Computed values

Sm2TmIn3Se6 in C2/m / r2SCAN+rVV10 / distance to the next valence band 1.58 eV
RbTl2PaSe4 in P2/m / r2SCAN+rVV10 / distance to the next valence band 0.81 eV
In₂AuAgS₄ in I4̄2m, No. 121 / r2SCAN+rVV10 / distance to the next valence band 0.00 eV
BiPbS₂F in P4/nmm, No. 129 / r2SCAN+rVV10 / distance to the next valence band 0.00 eV
tetragonal ZrOS in P4/nmm / r2SCAN / distance to the next valence band 0.00 eV
AgMgAcP₂ in P3m1, No. 156 / r2SCAN / distance to the next valence band 0.00 eV
Ba4BiAsBr2 in P2/m / r2SCAN+rVV10 / distance to the next valence band 0.18 eV
FrTmHgSe3 in Cmcm / r2SCAN+rVV10 / distance to the next valence band 0.06 eV
C14H14CdN2O5 in P-1 / r2SCAN+rVV10 / distance to the next valence band 0.00 eV
Rb₄HCl₂F in P2/m, No. 10 / r2SCAN+rVV10 / distance to the next valence band 1.85 eV
Ag₂TlKBr₆ in R3, No. 146 / r2SCAN+rVV10 / distance to the next valence band 0.00 eV
BeRbCl₃ in C2/m, No. 12 / r2SCAN+rVV10 / distance to the next valence band 0.00 eV